Calculated properties

* monoclinic Zn2PdIrS5 in Pm, monoclinic: r2SCAN+rVV10 (remark: the magnetic order is undecided) maximum atomic magnetic moment μ_max 0.19 μB, saturation magnetic polarisation Js 0.00 T, absolute DOS spin polarization at EF 0.00 %, E(lowest non-FM order) − E(FM) -2 meV per magnetic atom
* triclinic TlYbZnCl7 in P-1, triclinic: r2SCAN (remark: the magnetic order is undecided) maximum atomic magnetic moment μ_max 0.82 μB, saturation magnetic polarisation Js 0.04 T, absolute DOS spin polarization at EF 100 %, E(lowest non-FM order) − E(FM) 0.0 meV per magnetic atom
* V2SiSe5 in P21/m: r2SCAN+rVV10 maximum atomic magnetic moment μ_max 1.84 μB, saturation magnetic polarisation Js 0.27 T, E(lowest non-FM order) − E(FM) 1 meV per magnetic atom
* triclinic BaCrMoTe4 in P-1, triclinic: r2SCAN maximum atomic magnetic moment μ_max 3.20 μB, saturation magnetic polarisation Js 0.00 T, E(lowest non-FM order) − E(FM) -33 meV per magnetic atom
* monoclinic BaAu2NbS4 in P21, monoclinic: r2SCAN maximum atomic magnetic moment μ_max 0.08 μB, saturation magnetic polarisation Js 0.01 T, absolute DOS spin polarization at EF 40 %, E(lowest non-FM order) − E(FM) 4 meV per magnetic atom
* orthorhombic ZrTi2Cr3Ge3 in Amm2, orthorhombic: r2SCAN maximum atomic magnetic moment μ_max 2.54 μB, saturation magnetic polarisation Js 0.46 T, absolute DOS spin polarization at EF 5 %, E(lowest non-FM order) − E(FM) 130 meV per magnetic atom
* K13Fe17O32 in I-4: r2SCAN+U maximum atomic magnetic moment μ_max 3.82 μB, saturation magnetic polarisation Js 0.06 T, E(lowest non-FM order) − E(FM) -325 meV per magnetic atom
* orthorhombic perovskite NaVF3: r2SCAN+U maximum atomic magnetic moment μ_max 2.27 μB, saturation magnetic polarisation Js 0.00 T, E(lowest non-FM order) − E(FM) -4 meV per magnetic atom
* hexagonal TaCo2As3 in P-6, hexagonal: r2SCAN+rVV10 (remark: the magnetic order is undecided) maximum atomic magnetic moment μ_max 0.54 μB, saturation magnetic polarisation Js 0.00 T, absolute DOS spin polarization at EF 0.00 %, E(lowest non-FM order) − E(FM) -1 meV per magnetic atom
* monoclinic La2VTe5 in P21/m, monoclinic: r2SCAN+rVV10 maximum atomic magnetic moment μ_max 2.45 μB, saturation magnetic polarisation Js 0.00 T, E(lowest non-FM order) − E(FM) -68 meV per magnetic atom
* monoclinic Mo3O4(OH)2 in P21/c, monoclinic: r2SCAN+U maximum atomic magnetic moment μ_max 1.66 μB, saturation magnetic polarisation Js 0.00 T, E(lowest non-FM order) − E(FM) -16.8 meV per magnetic atom
* cubic Mn2RuGa: r2SCAN maximum atomic magnetic moment μ_max 3.70 μB, saturation magnetic polarisation Js 0.00 T, absolute DOS spin polarization at EF 0.00 % [expt.: Mn2RuGa (C1b, F-43m): saturation magnetisation = 0.093 T (film on MgO)]
* tetragonal Fe4Co3Al in P4/mbm, tetragonal: r2SCAN maximum atomic magnetic moment μ_max 2.94 μB, saturation magnetic polarisation Js 1.91 T, absolute DOS spin polarization at EF 28 %, E(lowest non-FM order) − E(FM) 185 meV per magnetic atom
* monoclinic ZnFeOCl3 in P21/c, monoclinic: r2SCAN+U+rVV10 maximum atomic magnetic moment μ_max 3.74 μB, saturation magnetic polarisation Js 0.00 T, E(lowest non-FM order) − E(FM) -164 meV per magnetic atom
* orthorhombic Th2Mn2In in Cmmm, orthorhombic: r2SCAN maximum atomic magnetic moment μ_max 3.61 μB, saturation magnetic polarisation Js 0.61 T, absolute DOS spin polarization at EF 19 %, E(lowest non-FM order) − E(FM) 24 meV per magnetic atom
* cubic Sc6Ga2N in Fm-3m, cubic: r2SCAN (remark: the magnetic order is undecided) maximum atomic magnetic moment μ_max 0.08 μB, saturation magnetic polarisation Js 0.08 T, absolute DOS spin polarization at EF 3 %, E(lowest non-FM order) − E(FM) 0.7 meV per magnetic atom